Simulation summary

DFT-HSE06 gives Zn_Hf near the a-HfO2/a-InGa3Zn2O8 interface (at a depth of 0.9 Å in amorphous HfO2 from interface 2, 6-fold coordinated by O) (remark: one site in one model; a metastable level; the glass itself may hold the carrier; includes a wider rearrangement of the stack; involves a charge at which the stack's own anions bond to each other; not converged with the cell's size; this method missed its lab check) a transition level above valence band of amorphous InGa3Zn2O8 (+1/0) of 0.29 eV, a transition level below conduction band of amorphous InGa3Zn2O8 (+1/0) of 2.57 eV, a transition level above valence band of amorphous HfO2 (+1/0) of 0.22 eV and a transition level below conduction band of amorphous HfO2 (+1/0) of 5.33 eV.